Computed values

When beta-gallium(III) oxide (space group C2/m, #12) is calculated with r²SCAN, the phonon f_max is 24.1 THz and the direction-averaged v_LA is 7.13 km/s.
We ran LAK on r2SCAN geometries on an O atom (neighbours Ga at 1.85 Å (which has 3 O), Ga at 1.87 Å (4 O), Ga at 1.99 Å (5 O); 3.48 Å from the defect) at an O vacancy (charge +1; the missing O was bonded to 2 Ga and 1 Zn; nearest metals Ga at 1.8 Å, Zn at 2.4 Å, Ga at 3.0 Å, Ga at 3.1 Å and Ga at 3.2 Å) in amorphous Ga-Zn-O with Ga:Zn = 2:1 (remark: a learned potential made the glass; this form is never the stable one in HSE06) and found that its l = 0 component of the spin population in the atom's PAW augmentation sphere is 0.007 electrons and its p-orbital spin population in the atom's PAW sphere is 0.053 electrons.
When the reaction Co* + 2 HCl(g) + TMEDA(g) → CoCl2(TMEDA)(g) + H2(g) (TMEDA = tetramethylethylenediamine) at the added Co atom (originally bonded to 3 Co) on Co(0001) carrying one adatom (1.31 nm² surface cell) is calculated with r2SCAN+rVV10 (remark: not checked against measurements), the net reaction energy per atom removed is -2.32 eV.
We ran B2GP-PLYP-D3(BJ)//ωB97X-D3(BJ) on dissociative electron capture by Sn(SH) to form Sn + SH⁻ in the gas phase (remark: not checked against measurements; an atom's spin-orbit lowering may be too small) and found that its thermochemical threshold at 0 K is 0.81 eV.
We ran harmonic transition-state theory on optB88-vdW//rev-vdW-DF2 on the elementary step cyclo[C(CH2CH2)CHCHCHCH]* + O* -> cyclo[C(CHCH2)CHCHCHCH]* + OH* on the Ru(10-11) surface (remark: the same calculation in rev-vdW-DF2 missed its lab check on barriers; only an estimate, as no saddle converged) and found that its log10 of the forward reaction rate per site in s⁻¹ at unit coverages and 200 °C is 2.1, its log10 of the forward reaction rate per site in s⁻¹ at unit coverages and 300 °C is 4.0, its log10 of the forward reaction rate per site in s⁻¹ at unit coverages and 400 °C is 5.4 and its log10(k_rev/s⁻¹) at 300 °C, per site at unit coverages is 2.0.
We ran PBEsol on r2SCAN+rVV10 geometries on free-standing SnO2 in the rutile structure (P42/mnm, (100) slab, thickness = 6 cation layers) (2×1 supercell, 2 HF adsorbed on each surface per 30 Å² cell) (remark: not checked against measurements; sensitive to the arrangement of H) and found that its absolute difference in E_vac between the top and bottom surfaces is 0.00 eV.
When single Cs atom on free-standing monolayer 1H-WSe2 with a single W vacancy (saddle-point geometry for through-sheet diffusion) is calculated with r2SCAN+rVV10, the vertical displacement from the sheet midplane, upward positive is 0.00 angstrom, the electrons lost by Cs according to Bader charge analysis is 0.59 e, the Hirshfeld spin moment of Cs is 0.04 μB, the M_tot is 1 μB, the minimum Cs–Se separation is 3.00 angstrom and the minimum Cs–W separation is 3.46 angstrom.
We ran detailed balance with unit sticking on r2SCAN+rVV10//rev-vdW-DF2 on CH2NH adsorbed on Mo(321) (remark: the same calculation in rev-vdW-DF2 missed its lab check on binding energies) and found that its log10 k_des(200 °C) in s⁻¹ is -13.7, its log10 k_des(300 °C) in s⁻¹ is -8.3 and its log10 k_des(400 °C) in s⁻¹ is -4.5.
We ran scalar-relativistic r2SCAN on a pair of neutral Ti and Sb atoms in vacuum (lowest state identified, spin-unrestricted SCF) and found that its number of unpaired electrons (n_α − n_β) at r = 1.3 Å is 3, its number of unpaired electrons (n_α − n_β) at r = 1.4 Å is 3, its number of unpaired electrons (n_α − n_β) at r = 1.5 Å is 3, its number of unpaired electrons (n_α − n_β) at r = 1.6 Å is 3, its number of unpaired electrons (n_α − n_β) at r = 1.8 Å is 3 and its number of unpaired electrons (n_α − n_β) at r = 2 Å is 1.
When a surface O atom (bonded to 2 Si; 1.6 Å below the surface's top heavy atom; one of 5 alike) of α-quartz SiO2(10-10) with 7.6 vicinal silanols per nm² is calculated with r2SCAN ΔSCF on r2SCAN+rVV10 geometries (remark: its lab check passed, but had no case like this), the vacuum-referenced O 1s core-level binding energy calibrated against one experimental peak is 538.41 eV, the ΔBE(O 1s) vs. the substrate peak is 0.30 eV, the initial-state O 1s chemical shift referenced to the substrate signal is 0.11 eV and the final-state relaxation term in BE(O 1s) − BE(substrate O 1s) is 0.19 eV.
When Ru(cyclo[CCHCHCHCHCH]) adsorbed on Ru/Si-terminated CsCl-type RuSi(110) is calculated with r2SCAN+rVV10//rev-vdW-DF2 (remark: the same calculation in rev-vdW-DF2 missed its lab check), the formation energy referenced to solid Ru and gas-phase CH4 and H2 is 8.15 eV.
We ran r²SCAN on an In atom (bonded to 5 O; 3.84 Å from the defect) at an O vacancy (charge +2; the missing O was bonded to 3 In; nearest metals In at 2.3 Å, In at 2.4 Å, In at 3.0 Å, Ga at 3.5 Å and In at 3.6 Å) in low-density a-InGaZnO4 model with ρ = 5.53 g·cm⁻³ (remark: not checked against measurements; a learned potential made the glass; includes a lasting rearrangement of the glass; without the cell's charged background, about 0.2 eV higher per unit of positive charge; with the core hole its sign may differ) and found that its initial-state In 1s core-level shift (CLS) from the mean In binding energy in the defect-free film is -0.06 eV and its initial-state In 1s core-level shift (CLS) from the same atom's binding energy in the pristine structure is -0.09 eV.
When interstitial F (F_i) in θ-aluminum oxide (in the lowest-energy configuration along its migration path) is calculated with PBEsol (remark: not checked against measurements), the relaxation volume (charge state -1, electron reservoir at the VBM) is 9.8 Å3 and the ΔV_rel (q = -1, E_F = E_C) is 2.6 Å3.
When wurtzite AlN with Mg on 8.33% of the cation sites and Hf on 8.33% of the cation sites (stress-free, one quasi-random Al40Mg4Hf4N48 cell) is calculated with r2SCAN+rVV10 (remark: this method missed its lab check), the high-frequency dielectric constant perpendicular to the c axis is 4.49 and the ε_∞ parallel to c is 4.74.
We ran r2SCAN+rVV10//rev-vdW-DF2 on Mo(NH3)F3* dissociation to Mo(NH2)F3* and H* on the Mo/N termination of β-Mo2N(001) (remark: the same calculation in rev-vdW-DF2 missed its lab check; may include the slab's own magnetism) and found that its activation energy from the adsorbed reactant is 0.50 eV.
We ran RPBE-D3//r2SCAN+rVV10 on EtSH adsorbed on fluorinated bixbyite Y2O3(111), with 3.1 bridging F per nm² (undissociated, 0.52 molecules/nm²) (remark: not checked against measurements; at best metastable, as a reacted form is lower in r2SCAN+rVV10) and found that its adsorption energy, defined as E(adsorbate/surface) − E(surface) − E(free adsorbate) is -0.83 eV.